Simulation summary

Ag2 La1 Na1 P2 [P-3m1, no. 164] / DFT-r2SCAN / computed band gap 0.20 eV